Computed values

1. orthorhombic BTaW (Cmcm), (0 4 1) face, slab: large: RPBE RPBE Ead(CO) -1.90 eV